DFT results

amorphous InGaZnO4 of low density (5.53 g/cm³), Ga atom (bonded to 4 O; 2.47 Å from the defect) at an O vacancy holding two H (charge +2; as one H on metal and a hydroxyl; the missing O was bonded to 2 In, 1 Ga and 1 Zn; nearest metals Ga at 1.7 Å, Zn at 2.0 Å, In at 2.6 Å, In at 2.9 Å and Ga at 3.1 Å) | r²SCAN (remark: such values missed their lab check; a learned potential made the glass) | C_Q (e²qQ/h) of ⁷¹Ga 37.8 MHz | asymmetry parameter of the nuclear quadrupole interaction 0.82